Computed values

NiCuAl3 (space group R3m), (11-20) surface, 4.2 Å film
functional: DFT-LDA
remark: doubtful: it includes the strain energy of another functional's geometry
surface energy γ: 1.64 J/m2

YPt2Cu2 (space group I4/mmm), (100) surface, 7.5 Å film
functional: HSE06 hybrid DFT
remark: doubtful: it includes the strain energy of another functional's geometry
surface energy γ: 1.46 J/m2

HgZnSeTe (space group Pmn2_1), (100) surface plane, 6.4 Å thick film
functional: HSE06 hybrid DFT
remark: doubtful: it includes the strain energy of another functional's geometry
surface energy γ: 0.20 J/m2

ordered Sr0.2Ca0.8S (space group C2/m), (110) surface plane, 11.4 Å thick film
functional: BEEF-vdW
remark: doubtful: it includes the strain energy of another functional's geometry
surface energy γ: 1.10 J/m2

ordered Mg0.75Zn0.25O (space group Cm), (010) surface plane, 6.6 Å thick film
functional: r²SCAN+D3(BJ)
surface energy γ: 1.65 J/m2

ScCuSnSe2Te (space group Cmcm), (010) surface, 13.4 Å film
functional: r2SCAN meta-GGA
surface energy γ: 0.15 J/m2

Mn3Ga4 (space group R-3m), (10-11) surface plane, 7.1 Å thick film
functional: HISS
remark: doubtful: it includes the strain energy of another functional's geometry
surface energy γ: 0.53 J/m2

CuZn2Al (space group I4/mmm), (100) surface plane, 5.6 Å thick film
functional: HSE06 hybrid DFT
remark: doubtful: it includes the strain energy of another functional's geometry
surface energy γ: 1.05 J/m2

NbPtGe (space group P-6m2), (11-20) surface plane, 8.6 Å thick film
functional: GGA-PBEsol
surface energy γ: 1.71 J/m2

ordered AlAs0.5Sb0.5 (space group R-3m), (010) surface plane, 7.6 Å thick film
functional: optB88-vdW
remark: doubtful: it includes the strain energy of another functional's geometry
surface energy γ: 0.59 J/m2

CuAlSSe (space group Cc), (010) surface plane, 7.6 Å thick film
functional: GGA-PBEsol
surface energy γ: 0.53 J/m2

CsLiHgF6 (space group P312), (11-20) surface plane, 5.5 Å thick film
functional: DFT-LDA
remark: doubtful: it includes the strain energy of another functional's geometry
surface energy γ: 0.33 J/m2

La2InGe (space group Amm2), (010) surface plane, 13.9 Å thick film
functional: r2SCAN meta-GGA
surface energy γ: 1.09 J/m2

ScHfN (space group P3m1), (11-20) surface plane, 8.0 Å thick film
functional: HSE06 hybrid DFT
remark: doubtful: it includes the strain energy of another functional's geometry
surface energy γ: 1.91 J/m2

Mg3TaPd4 (space group P4/mmm), (110) surface plane, 6.2 Å thick film
functional: MACE-MPA-0 (machine-learned potential)
surface energy γ: 1.36 J/m2

V2W7 (space group P-3m1), (10-10) surface plane, 11.4 Å thick film
functional: r2SCAN meta-GGA
surface energy γ: 3.68 J/m2

Ca2In (space group Pnma), (010) surface plane, 8.0 Å thick film
functional: r2SCAN meta-GGA
remark: doubtful: it includes the strain energy of another functional's geometry
surface energy γ: 0.73 J/m2

L12 Ag3In, (111) surface plane, 7.2 Å thick film
functional: HSE06 hybrid DFT
remark: doubtful: it includes the strain energy of another functional's geometry
surface energy γ: 0.67 J/m2

Ag2SnSTe2 (space group Cmc2_1), (100) surface plane, 19.9 Å thick film
functional: r²SCAN+D3(BJ)
surface energy γ: 0.24 J/m2

HfZr2N (space group R-3m), (11-20) surface plane, 6.4 Å thick film
functional: r2SCAN meta-GGA
surface energy γ: 2.04 J/m2

FrRbMnF6 (space group F-43m), (110) surface, 6.3 Å film
functional: GGA-PBEsol
surface energy γ: 0.12 J/m2

Co5Se8 (space group F-43m), (001) surface, 9.7 Å film
functional: r²SCAN-L
remark: doubtful: it includes the strain energy of another functional's geometry
surface energy γ: 0.41 J/m2

BaNb2O6 (space group C2/m), (010) surface, 7.8 Å film
functional: HSE06 hybrid DFT
surface energy γ: 0.63 J/m2

W4Pt5Cu (space group P4/mmm), (101) surface plane, 10.8 Å thick film
functional: HSE06 hybrid DFT
remark: doubtful: it includes the strain energy of another functional's geometry
surface energy γ: 2.72 J/m2